First-principles data

At the HSE12s level, Pt7Ni2 (P-31m) (+2.4% biaxial strain in the (11-20) plane) (remark: doubtful) shows a volume per atom of 15.1 Å³ per atom. According to r²SCAN, antiperovskite CSc3Sn has a cell length a of 4.523 Å, a density ρ of 4.767 g/cm^3 and an average nearest-neighbor distance ⟨d_NN⟩ of 2.449 Å. Measurements on it find a = 4.516 Å (cubic antiperovskite). At the HSE12s level, CaPdAu (Imma) shows a density of states within about 0.2 eV of the Fermi energy of 0.273 states/eV per atom. According to PET-OMAD-S (machine-learned potential), Al4IrMo2Ru5 (I4/mmm) has a formation energy from the elements of -0.51 eV per atom. According to r2SCAN+D3(BJ), Be4O3S (Amm2) (+2% biaxial strain parallel to (001)) has an energy relative to the unstrained structure of 7.323 meV/atom and an average in-plane stress (tensile positive) of 6.513 GPa. At the PBEsol level, HKO2Si (Cmcm) shows a m_e* of 0.93 mₑ. According to r²SCAN, MnFeB2 (Amm2) has a cell length a of 2.928 Å, a lattice parameter b of 2.962 Å, a c-axis length of 7.657 Å, a density ρ of 6.621 g/cm^3, an average nearest-neighbor distance ⟨d_NN⟩ of 1.977 Å and a minimum first-shell distance around Fe of 2.172 Å. According to r²SCAN, Hf2NbC2N (I4mm) has a product of resistivity and electron mean free path along the c direction of 19.96 10⁻¹⁶ Ω m². According to mBEEF, ordered K2.5Rb0.5Au2Br0.5Cl0.5 (Imm2) has a formation energy from the elements of -0.94 eV per atom. According to HSE06, cubic O2Zr (Fm-3m) has a computed band gap E_g of 4.98 eV. Measurements on it find a band gap of 5.8 eV (cubic fluorite, indirect). According to HSE06+D3(BJ), tetradymite-type Bi2Se2Te ([1-100], [11-20] shear strain component = +1.2%) has a lowest ω_opt(Γ) (< 0 if imaginary) of 45.81 cm-1. According to r²SCAN, La3In2Ge (P-3m1) has a formation energy from the elements of -0.68 eV per atom.